When a (11-20)-oriented slab of GdPtP (about 10 Å thick, with Y for the outermost Gd) is calculated with r²SCAN, the net magnetization is 1.42 Bohr magnetons per atom.

We ran PBEsol on a neutral ruthenium antisite on the iridium site in SrRuIrGa2 (#119) (25-atom cell, from the pure elements) and found that its E_form is 0.98 eV.

When zinc incorporated on the gallium sublattice in In3GaSe4 (#156) (1 in 4) is calculated with r2SCAN+D3(BJ), the substitution energy is 0.47 eV.

We ran PBEsol on ScIrCoGa (F-43m) and found that its lattice constant a is 6.058 angstrom, its crystallographic density Dx is 10.93 g/cm3, its mean distance to the closest neighbouring atom is 2.623 angstrom and its shortest interatomic distance is 2.623 angstrom.

We ran r2SCAN+SOC on Sc substituting for Hf in HfRhPtAl (I-4m2) (1 in 8) and found that its density of states within about 0.4 eV of the Fermi energy is 0.290 states/eV per atom.

We ran MS-PBEl on the AuAg2Sn(1 0 0) surface (#119) (4.3 Å film) and found that its work function is 4.14 eV.

We ran r²SCAN on CaIr2SiGe (I4mm) and found that its lattice constant a is 4.127 angstrom and its unit-cell edge length c is 10.17 angstrom.

We ran HSE06 on the (0001) surface of Ag3Zn3Al (P63/m) (6.7 Å film) (remark: doubtful) and found that its density of states within about 0.2 eV of the Fermi energy is 0.292 states/eV per atom.

We ran r²SCAN on Mg2GeSe4 (#121) and found that its lattice constant a is 6.155 angstrom and its unit-cell edge length c is 10.20 angstrom.

We ran MACE-MPA-0 (machine-learned potential) on silicon incorporated on the aluminum sublattice in Sc3InAl2N6 (#47) (1 in 8) and found that its substitution energy is 1.03 eV.

We ran BEEF-vdW on Ca2Ir4NiP3 (#115) and found that its density of states within about 0.4 eV of the Fermi energy is 0.550 states/eV per atom.

We ran r²SCAN on tin incorporated on the platinum sublattice (site 3 of 3) in tetragonal Pt3Al (#127) (1 in 24) and found that its lattice constant a is 5.477 angstrom, its unit-cell edge length c is 7.960 angstrom and its relative change in volume per atom is 1.183 %.

When a neutral O vacancy in NaNiO6I (P312) (27-atom cell) is calculated with PBEsol+DMFT, the largest long-lived d-shell local moment in the paramagnetic state is 0.126 Bohr magnetons and the largest instantaneous d-shell moment m_inst is 1.229 Bohr magnetons.

We ran r²SCAN on iron incorporated on the cobalt sublattice (site 4 of 4) in Nb2Co8NiAl (#156) (1 in 24) (remark: doubtful) and found that its substitution energy is -0.01 eV.

When the SrLaSi3(0 0 1) surface (#63) (14.1 Å film) is calculated with HSE06, the work function is 3.00 eV.

When the YPt2Pd3(0001) surface (#166) (21.1 Å film) is calculated with vdW-DF3-opt1, the density of states within about 0.2 eV of the Fermi energy is 0.825 states/eV per atom.

When aluminum incorporated on the lead sublattice (site 3 of 3) in Pb4Hf3TiO12 (#6) (1 in 8) is calculated with r²SCAN, the substitution energy is -0.55 eV.

When the NiAlS2(1 1 0) surface (#122) (3.7 Å film) is calculated with PBEsol, the CBM depth below vacuum is 5.20 eV.

When a nanosheet of cobalt trichloride (#148) (3 layers) is calculated with rev-vdW-DF2 (remark: doubtful), the average electron effective mass is 7.41 m₀.

When the Cd6SSe4Te(1 0 0) surface (#5) (12.9 Å film) is calculated with r²SCAN, the ionisation energy is 5.92 eV.

When the (110) surface of Mg4ScRh5 (P4/mmm) (6.6 Å film) is calculated with r²SCAN, the surface energy per unit area is 1.77 J/m2.

When cesium incorporated on the rubidium sublattice in Rb2NaMgF6 (#139) (1 in 6) is calculated with BEEF-vdW (remark: doubtful: it includes the strain energy of another functional's geometry), the substitution energy is 0.15 eV.

When VRh2Ga (#123) is calculated with MS-B86bl, the density of states within about 0.4 eV of the Fermi energy is 0.636 states/eV per atom.

When a neutral molybdenum antisite on the vanadium site in VMo3Ga2C2 (#156) (32-atom cell, from the pure elements) is calculated with r2SCAN+D3(BJ)+SOC, the E_form is 0.95 eV.